Simulation summary

| crystal | symmetry | case | method | hole eff. mass (directional harmonic avg.) [m_0] |
|---|---|---|---|---|
| rhombohedral SnZnSSe | R3m | two-dimensional structure, 2 layers thick | rev-vdW-DF2 | 1.822 |